Computed values

## amorphous InGaZnO4 (cooled at 270 K/ps), O atom (bonded to 4 Zn; 2.85 Å from the defect) at an O vacancy (charge 0; the missing O was bonded to 2 In and 2 Zn; nearest metals Zn at 1.7 Å, In at 1.9 Å, In at 2.1 Å, Zn at 2.6 Å and Zn at 3.2 Å)
r²SCAN results
remark: such values missed their lab check; a learned potential made the glass
¹⁷O quadrupolar coupling constant C_Q: 3.22 MHz
electric field gradient asymmetry parameter: 0.63